Relaxed structures from a DFT study of the step MoO2Cl2 → MoO2Cl* + Cl* on bare GaAs(110)

They can include metastable forms, forms that only their symmetry keeps from distorting, and reference structures, such as a clean host or a free molecule. Many lattices were held, and may come from another functional. Learned potentials proposed many of the starting structures, and made any amorphous part.

A slab (30 As, 2 Cl, 30 Ga, 1 Mo and 2 O atoms), relaxed in r2SCAN+rVV10 with the first 24 atoms held:
65
Lattice="11.9803 0 0 0 11.2952 0 0 0 22" pbc="T T F"
As 1.997 1.584 4.75
As 5.99 1.583 4.75
As 9.984 1.584 4.75
As 1.997 7.231 4.75
As 5.99 7.231 4.75
As 9.984 7.231 4.75
Ga 0 0.397 5.421
Ga 3.993 0.396 5.421
Ga 7.987 0.396 5.421
Ga 0 6.044 5.421
Ga 3.993 6.044 5.421
Ga 7.987 6.044 5.421
Ga 1.996 2.787 6.909
Ga 5.99 2.787 6.909
Ga 9.984 2.787 6.909
Ga 1.997 8.434 6.908
Ga 5.99 8.434 6.909
Ga 9.984 8.434 6.908
As 0 4.211 6.989
As 3.993 4.21 6.989
As 7.987 4.21 6.989
As 0 9.858 6.988
As 3.993 9.858 6.988
As 7.987 9.858 6.988
As 2.009 7.013 8.94
Ga 4.007 0.035 8.966
Ga 7.988 0.001 8.99
Ga 11.972 0.043 8.956
As 1.998 1.456 8.992
As 6.002 1.456 9.001
As 9.973 1.459 8.999
Ga 4.037 5.606 9.013
Ga 7.984 5.595 9.02
Ga 11.955 5.629 8.991
As 6.005 7.06 8.978
As 9.967 7.058 8.98
Ga 2.008 8.576 10.799
As 4.034 9.891 10.927
As 11.954 9.891 10.906
As 0.004 4.184 10.996
As 3.997 4.225 11.021
As 7.975 4.176 11.048
Ga 5.986 8.402 11.045
Ga 9.978 8.453 11.011
As 7.971 9.851 10.974
Ga 5.957 2.731 11.149
Ga 9.978 2.732 11.146
Ga 2.032 2.755 11.115
Ga 11.759 6.015 12.53
Ga 7.97 0.352 12.601
Ga 7.952 6.052 12.577
Ga 0.047 0.207 12.734
Ga 3.925 0.217 12.752
As 2.011 7.093 12.865
Ga 4.232 5.705 12.952
As 1.978 1.587 13.24
As 6.015 7.31 13.244
As 9.918 7.317 13.244
As 5.957 1.489 13.291
As 10.001 1.481 13.273
O 0.545 9.898 14.087
O 3.346 9.897 14.081
Mo 1.947 8.958 14.463
Cl 3.82 4.59 14.787
Cl 1.953 8.139 16.542

A slab (30 As, 2 Cl, 30 Ga, 1 Mo and 2 O atoms), relaxed in rev-vdW-DF2 with the first 24 atoms held:
65
Lattice="11.9803 0 0 0 11.2952 0 0 0 22" pbc="T T F"
As 1.997 1.584 4.75
As 5.99 1.583 4.75
As 9.984 1.584 4.75
As 1.997 7.231 4.75
As 5.99 7.231 4.75
As 9.984 7.231 4.75
Ga 0 0.397 5.421
Ga 3.993 0.396 5.421
Ga 7.987 0.396 5.421
Ga 0 6.044 5.421
Ga 3.993 6.044 5.421
Ga 7.987 6.044 5.421
Ga 1.996 2.787 6.909
Ga 5.99 2.787 6.909
Ga 9.984 2.787 6.909
Ga 1.997 8.434 6.908
Ga 5.99 8.434 6.909
Ga 9.984 8.434 6.908
As 0 4.211 6.989
As 3.993 4.21 6.989
As 7.987 4.21 6.989
As 0 9.858 6.988
As 3.993 9.858 6.988
As 7.987 9.858 6.988
Ga 4.008 0.027 8.998
Ga 11.969 0.033 8.992
As 1.998 1.465 9.028
As 6.006 1.465 9.038
As 9.97 1.468 9.037
Ga 4.034 5.604 9.047
Ga 11.949 5.621 9.029
As 2.005 7.024 8.973
As 6.002 7.077 9.017
As 9.963 7.072 9.019
Ga 7.988 11.286 9.028
Ga 7.979 5.594 9.053
Ga 2.007 8.568 10.878
As 4.036 9.906 11.004
As 7.969 9.86 11.049
As 11.951 9.904 10.986
As 0.008 4.181 11.055
As 4.005 4.228 11.085
As 7.976 4.182 11.107
Ga 5.983 8.387 11.131
Ga 9.978 8.436 11.099
Ga 2.04 2.737 11.195
Ga 5.963 2.712 11.226
Ga 9.977 2.715 11.224
Ga 11.756 6.008 12.64
Ga 7.969 0.356 12.725
Ga 7.954 6.047 12.691
Ga 0.046 0.223 12.842
Ga 3.93 0.232 12.866
As 2.027 7.087 12.973
Ga 4.251 5.69 13.057
As 5.957 1.53 13.43
As 10.001 1.519 13.409
As 1.978 1.623 13.377
As 6.015 7.338 13.379
As 9.919 7.344 13.381
O 0.543 9.88 14.204
O 3.368 9.884 14.201
Mo 1.958 8.94 14.591
Cl 3.829 4.527 14.887
Cl 1.968 8.083 16.667

A slab (30 As, 2 Cl, 30 Ga, 1 Mo and 2 O atoms), relaxed in PBEsol with the first 24 atoms held:
65
Lattice="11.9803 0 0 0 11.2952 0 0 0 22" pbc="T T F"
As 1.997 1.584 4.75
As 5.99 1.583 4.75
As 9.984 1.584 4.75
As 1.997 7.231 4.75
As 5.99 7.231 4.75
As 9.984 7.231 4.75
Ga 0 0.397 5.421
Ga 3.993 0.396 5.421
Ga 7.987 0.396 5.421
Ga 0 6.044 5.421
Ga 3.993 6.044 5.421
Ga 7.987 6.044 5.421
Ga 1.996 2.787 6.909
Ga 5.99 2.787 6.909
Ga 9.984 2.787 6.909
Ga 1.997 8.434 6.908
Ga 5.99 8.434 6.909
Ga 9.984 8.434 6.908
As 0 4.211 6.989
As 3.993 4.21 6.989
As 7.987 4.21 6.989
As 0 9.858 6.988
As 3.993 9.858 6.988
As 7.987 9.858 6.988
As 2.003 7.019 8.946
Ga 4.006 0.037 8.964
Ga 7.987 0.002 8.997
Ga 11.969 0.044 8.957
As 1.997 1.459 8.995
As 6.002 1.459 9.002
As 9.973 1.464 9.002
Ga 4.031 5.615 9.012
Ga 7.98 5.604 9.019
Ga 11.951 5.629 8.998
As 6.002 7.069 8.982
As 9.966 7.065 8.984
Ga 2.006 8.579 10.817
As 4.037 9.897 10.936
As 11.949 9.897 10.917
As 0.009 4.182 11.001
As 4 4.228 11.021
As 7.976 4.173 11.041
Ga 9.976 8.449 11.026
As 7.969 9.856 10.988
Ga 2.039 2.75 11.122
Ga 5.986 8.398 11.058
Ga 5.958 2.727 11.15
Ga 9.98 2.729 11.152
Ga 11.763 6.039 12.518
Ga 7.972 0.378 12.6
Ga 7.957 6.058 12.561
Ga 0.049 0.229 12.735
Ga 3.929 0.234 12.756
As 2.025 7.097 12.889
Ga 4.247 5.699 12.961
As 5.957 1.514 13.307
As 10.003 1.504 13.294
As 1.982 1.608 13.265
As 6.026 7.315 13.264
As 9.915 7.328 13.262
O 0.55 9.912 14.08
O 3.353 9.913 14.081
Mo 1.952 8.972 14.469
Cl 3.826 4.564 14.781
Cl 1.953 8.175 16.551
